Simulation summary

Task: estimate the PBEsol result for PdRuSc2 (space group P4/mmm, tetragonal) (remark: doubtful).
Answer: density of states within about 0.2 eV of the Fermi level 0.307 states/eV per atom

Task: estimate the LDA result for Au3AsSe4 (space group P-43m, cubic) (on the lattice of Ag3AsSe4).
Answer: density of states within about 0.2 eV of the Fermi level 0.611 states/eV per atom

Q: What does mBEEF give for LaRu2GeP (space group I4mm)?
A: The density of states within about 0.2 eV of the Fermi level is 0.414 states/eV per atom.

Q: What does optB88-vdW give for Pt3NiTa6 (space group Amm2, orthorhombic) (+1.5% biaxial strain in the (100) plane)?
A: The density of states within about 0.2 eV of the Fermi level is 0.790 states/eV per atom, the energy relative to the unstrained cell is 8.363 meV/atom and the mean in-plane stress, positive in tension is 5.103 GPa.

Task: estimate the AM05 result for D019 InNi3 (+4.5% biaxial strain in the (11-20) plane, other dimensions held).
Answer: density of states within about 0.2 eV of the Fermi level 1.238 states/eV per atom, spin polarisation near the Fermi level -42.66 % and largest spin moment on one atom 0.206 μB

Q: What does HSEsol give for SrNiZnAl2 (space group I4mm)?
A: The density of states within about 0.2 eV of the Fermi level is 0.469 states/eV per atom, the shear modulus (Hill average) is 31.67 GPa, the Young's modulus (Hill average) is 82.35 GPa, the elastic constant C11 is 107.1 GPa, the elastic constant C12 is 34.61 GPa and the elastic constant C13 is 59.48 GPa.

Q: What does PBEsol give for Au4Hf (space group I4/m, tetragonal) (-0.5% uniaxial strain along [001])?
A: The density of states within about 0.2 eV of the Fermi level is 0.273 states/eV per atom, the energy relative to the unstrained cell is 0.058 meV/atom and the uniaxial stress, positive in tension is -0.212 GPa.

Q: What does r2SCAN+SOC give for Zn4YSr (space group Immm, orthorhombic)?
A: The density of states within about 0.2 eV of the Fermi level is 0.664 states/eV per atom.

Q: What does HISS+SOC give for Ti2Se (space group P63/mmc)?
A: The density of states within about 0.2 eV of the Fermi level is 0.299 states/eV per atom.

Q: What does PBEsol give for AlZn3 (space group P-6m2, hexagonal)?
A: The density of states within about 0.2 eV of the Fermi level is 0.376 states/eV per atom, the Drude plasma energy (mean over directions) is 9.793 eV, the Drude plasma energy (in the basal plane) is 9.158 eV, the Drude plasma energy (along c) is 10.95 eV, the resistivity times mean free path, ρλ (mean over directions) is 6.614 10⁻¹⁶ Ω m² and the resistivity times mean free path, ρλ (in the basal plane) is 7.075 10⁻¹⁶ Ω m².

Task: estimate the PBEsol result for AlAu2Ta (space group P6_3/mmc, hexagonal) (on the lattice of ZrAu2Al).
Answer: density of states within about 0.2 eV of the Fermi level 0.502 states/eV per atom

Task: estimate the PBEsol result for Cu2Cd2SiGe (space group P-6m2, hexagonal).
Answer: density of states within about 0.2 eV of the Fermi level 0.386 states/eV per atom, shear modulus (Hill average) 18.74 GPa, Young's modulus (Hill average) 52.46 GPa, elastic constant C11 165.2 GPa, elastic constant C12 92.88 GPa and elastic constant C13 56.86 GPa

Q: What does HSE03 give for CaLa (space group R-3m, rhombohedral)?
A: The density of states within about 0.2 eV of the Fermi level is 1.574 states/eV per atom and the mean Fermi velocity is 2.706 10⁵ m/s.

Q: What does HSE06 give for Mo4WNb2 (space group R3m, rhombohedral)?
A: The density of states within about 0.2 eV of the Fermi level is 0.372 states/eV per atom.

Task: estimate the optPBE-vdW result for RhPt5 (space group C2/m) (+3.6% uniaxial strain along [100]).
Answer: density of states within about 0.2 eV of the Fermi level 2.021 states/eV per atom, energy relative to the unstrained cell 9.552 meV/atom and uniaxial stress, positive in tension 5.323 GPa

Task: estimate the HSE06 result for MoPt2 (space group I4/mmm) (on the lattice of TaPt2).
Answer: density of states within about 0.2 eV of the Fermi level 0.381 states/eV per atom and mean Fermi velocity 2.817 10⁵ m/s

Q: What does rSCAN give for SnSi3 (space group R3m, rhombohedral) (on the lattice of GeSi3)?
A: The density of states within about 0.2 eV of the Fermi level is 0.040 states/eV per atom.

Task: estimate the rSCAN result for rock-salt ZrN (space group Fm-3m).
Answer: density of states within about 0.2 eV of the Fermi level 0.322 states/eV per atom and mean Fermi velocity 10.51 10⁵ m/s

Task: estimate the PBEsol result for Pt2FeMg (space group P4/mmm, tetragonal) (+1% biaxial strain in the (001) plane).
Answer: density of states within about 0.2 eV of the Fermi level 0.522 states/eV per atom, mean Fermi velocity 4.945 10⁵ m/s, spin polarisation near the Fermi level -48.71 %, largest spin moment on one atom 3.004 μB, energy relative to the unstrained cell 2.125 meV/atom and mean in-plane stress, positive in tension 2.337 GPa

Task: estimate the N12 result for Pd2CuSn4 (space group R-3m) (+1.6% biaxial strain in the (10-10) plane).
Answer: density of states within about 0.2 eV of the Fermi level 0.378 states/eV per atom, energy relative to the unstrained cell 3.019 meV/atom and mean in-plane stress, positive in tension 1.556 GPa

Task: estimate the HSE06 result for AgRhIr2 (space group Pmm2, orthorhombic).
Answer: density of states within about 0.2 eV of the Fermi level 0.738 states/eV per atom and mean Fermi velocity 4.668 10⁵ m/s

Task: estimate the HSE06 result for YB (space group Cmcm, orthorhombic).
Answer: density of states within about 0.2 eV of the Fermi level 0.478 states/eV per atom and mean Fermi velocity 5.147 10⁵ m/s

Task: estimate the PBEsol result for HfSc2N (space group Immm, orthorhombic).
Answer: density of states within about 0.2 eV of the Fermi level 0.819 states/eV per atom, mean Fermi velocity 2.808 10⁵ m/s, shear modulus (Hill average) 39.21 GPa, Young's modulus (Hill average) 104.8 GPa, Drude plasma energy (mean over directions) 3.526 eV and resistivity times mean free path, ρλ (mean over directions) 13.47 10⁻¹⁶ Ω m²

Task: estimate the BEEF-vdW result for Sc3S2 (space group R-3m, rhombohedral).
Answer: density of states within about 0.2 eV of the Fermi level 0.951 states/eV per atom

Q: What does PBEsol give for CuCo2Mg3 (space group Cmmm, orthorhombic)?
A: The density of states within about 0.2 eV of the Fermi level is 0.690 states/eV per atom, the shear modulus (Hill average) is 55.02 GPa, the Young's modulus (Hill average) is 138.7 GPa, the Poisson's ratio (Hill average) is 0.261, the longitudinal speed of sound in a polycrystal is 5.764 km/s and the transverse speed of sound in a polycrystal is 3.280 km/s.

Task: estimate the PBEsol result for AgPdYGe2 (space group I-4m2, tetragonal).
Answer: density of states within about 0.2 eV of the Fermi level 0.325 states/eV per atom, shear modulus (Hill average) 43.58 GPa, Young's modulus (Hill average) 116.1 GPa, elastic constant C11 157.7 GPa, elastic constant C12 78.24 GPa and elastic constant C13 96.96 GPa

Q: What does BEEF-vdW give for SnTiTe4 (space group P2/m) (at 1.5 GPa)?
A: The density of states within about 0.2 eV of the Fermi level is 0.547 states/eV per atom.

Task: estimate the LDA result for PbTi2Zr2Sb (space group I4mm, tetragonal).
Answer: density of states within about 0.2 eV of the Fermi level 0.832 states/eV per atom

Q: What does HISS give for Ti2PdN (space group P63/mmc)?
A: The density of states within about 0.2 eV of the Fermi level is 0.527 states/eV per atom.

Task: estimate the HSE06 result for Ag3Ca2 (space group Immm, orthorhombic) (on the lattice of Ca2Pd3).
Answer: density of states within about 0.2 eV of the Fermi level 0.427 states/eV per atom

Task: estimate the HSE06 result for BaAs2InS4 (space group I222, orthorhombic) (on the lattice of BaAu2InS4).
Answer: density of states within about 0.2 eV of the Fermi level 0.213 states/eV per atom

Task: estimate the LDA result for PdCuSc2 (space group Fm-3m, cubic).
Answer: density of states within about 0.2 eV of the Fermi level 0.727 states/eV per atom and mean Fermi velocity 4.789 10⁵ m/s